Computed values

Within r2SCAN+rVV10, Ag2NpBr6 (P-31m) is found to have an occupied Br 4p band center relative to the valence band maximum of -2.43 eV. Within DFT-r2SCAN, La₃TaN₄ (Pmn2₁, orthorhombic) is found to have an occupied N 2p band center relative to the valence band maximum of -3.93 eV.